compound; symmetry; functional; calculated least direct gap [eV]
CuCr2(P2O7)2; P2_1/c; HSE06; 3.75